Calculated properties

According to revTPSS, cubic V₃Si ((111) plane strained biaxially by +1%) has a near-Fermi-level density of states (DOS, window half-width ≈ 0.2 eV) of 1.478 states/eV per atom.
According to DFT-LDA, cubic Sr₂TaSnO₆ in Fm3̄m, cubic has a near-Fermi-level density of states (DOS, window half-width ≈ 0.2 eV) of 0.198 states/eV per atom.